DFT results

MnBr [P21/m] by r2SCAN+U+rVV10 -> atomic volume 25.3 Å^3/atom
Cs3Mn4Te6 [F222] by PBE -> volumetric mass density 4.91 g/cc, E_compound − E_competing phases 57 meV per atom, atomization energy per atom 3.02 eV/atom, N(E_F) 0.47 per eV per atom
ScTc [Pmma] by r2SCAN -> atomic volume 17.1 Å^3/atom
orthorhombic MnNiGe [Pnma] by r2SCAN -> largest site-resolved magnetic moment 3.53 μB, absolute value of the spin polarization at E_F 3 %
PdAuPb [Pnma] by r2SCAN -> volumetric mass density 14.06 g/cc, E_compound − E_competing phases 77 meV per atom, atomization energy per atom 3.56 eV/atom, N(E_F) 0.35 per eV per atom
Zr4Ti5Al3 [P-6m2] by r2SCAN -> largest site-resolved magnetic moment 0.63 μB, magnetization 0.00 T, absolute value of the spin polarization at E_F 0.0 %, magnetic energy difference ΔE = E_other − E_FM (lowest-energy other order) -5 meV per magnetic atom
NbBr4 [C2/m] by PBE+D3 -> calculated VBM–CBM gap 0.79 eV
Ca2RhAg [Fm-3m] by r2SCAN -> calculated VBM–CBM gap 0.00 eV
BaNiFeF7 [Imma] by PBE -> magnetic moment per atom 0.30 μB per atom
AgSbP2S6 [P-31c] by r2SCAN+rVV10 -> E_exfol 15.4 meV/Å^2
NaBaAs [P63/mmc] by DD-RSH-CAM with spin-orbit coupling -> calculated VBM–CBM gap 1.20 eV
BaSmCuFeO5 [P4mm] by r2SCAN+U -> atomic volume 13.1 Å^3/atom